Computed values

Au5ZnGa (Cmcm) by r²SCAN => total magnetic moment per atom 0.00 μB/atom
Bi3FeO7 (C222_1, #20) by r²SCAN => total magnetic moment per atom 0.00 μB/atom